DFT results

Q: What does r2SCAN+rVV10 give for the (110) CrCs$_2$F$_6$ surface (space group Fm$\bar{3}$m, #225) (film 12.6 angstroms in thickness)?
A: The conduction band minimum below the vacuum level is 6.08 eV.